Simulation summary

[r2SCAN on r2SCAN+rVV10 geometries] bare Mo(110) slab, surface Mo atom (bonded to H and 10 Mo; level with the adsorbate-free surface's top heavy atom) beside intact adsorbed Hf(NEt2)4, at a coverage of 0.65/nm²: Bader charge of Mo (ground state) = 0.03 e, Bader charge of Mo (with the core hole, counting its charge) = -0.41 e
[r²SCAN] molybdenite (molybdenum disulfide) (P63/mmc), Nb(Mo), 2H polytype, at the measured lattice, charge -1, atom: Mo with 6 S at 2.40 to 2.41 Å, 3.2 Å from the defect: Bader charge of Mo (ground state) = 1.22 e, change in the Bader charge of Mo (from the perfect crystal) = -0.02 e